rhombohedral LiTlSn$_2$I$_6$ in R3 / r2SCAN+rVV10 / formation energy relative to the convex hull 48 meV per atom / cohesive energy (E$_{coh}$) 2.65 eV/atom / ρ 5.08 g/cc / spin-orbit-corrected formation energy per atom -0.657 eV/atom
Ba2PdSn6 in P-3m1 / r2SCAN / Pd–Sn nearest-neighbor distance 2.76 angstrom / Ba–Sn nearest-neighbor distance 3.62 angstrom